Calculated properties

Formula; System; Functional; Remark; Isotropic ²⁹Si hyperfine coupling a [MHz]; Axial ²⁹Si hyperfine coupling b (A∥ = a + 2b) [MHz]
c-Si; Sn-vacancy complex (Sn_Si–V_Si), charge +1, spin 1/2, about C2h symmetry, nucleus: Si with 3 Si at 2.35 to 2.39 Å and 1 Sn at 2.87 Å, with the most spin, mean of 2 alike; r2SCAN on HSE06 geometries; "sensitive to the k-mesh; the isotropic part lacks core polarization"; -154; -21.7